Simulation summary

Q: What does r2SCAN+rVV10 give for C3 Sn1 Sr2 [Pbam, orthorhombic]?
A: The D_calc is 4.36 g/cm^3, the decomposition energy ΔE_d (compound minus competing phases) is 85 meV atom⁻¹, the atomisation energy per atom is 5.38 eV per atom and the D(E_F) is 0.29 per eV per atom.